Simulation summary

TiAg2Al (P4/mmm)
functional: MACE-MPA-0 (machine-learned potential)
atomic volume: 16.8 Å3/atom

Sr4PSbI2 (P2/m)
functional: TM
ΔH_f: -1.50 eV/atom

Co2NiCu (11-20) (R3m), 4.9 Å thick film
functional: PBEsol+DMFT
theoretical band gap: 0.00 eV

La6CoTe2 (P31m)
functional: DFT (r2SCAN)
density of states N(E) averaged over approximately E_F ± 0.4 eV: 1.039 states/eV per atom

Ti3InN (C2/m)
functional: vdW-DF-cx
density of states N(E) averaged over approximately E_F ± 0.2 eV: 0.671 states/eV per atom

Au4Ag3Sn2 (001) (C2/m), 17.1 Å thick film
functional: DFT (r2SCAN)
mean NN distance: 2.825 Å
film thickness (nucleus to nucleus): 15.73 Å
minimum distance between any two atoms: 2.801 Å

NaLiTe (P-62m)
functional: SevenNet-0 (machine-learned potential)
bulk modulus K: 20 GPa

NbAu2 (P6/mmm), Mn substitutional on Nb, sublattice concentration 1/9
functional: r2SCAN+rVV10
density of states N(E) averaged over approximately E_F ± 0.4 eV: 0.354 states/eV per atom
degree of spin polarisation around E_F: 8.48 %
maximum local spin moment: 4.305 Bohr magnetons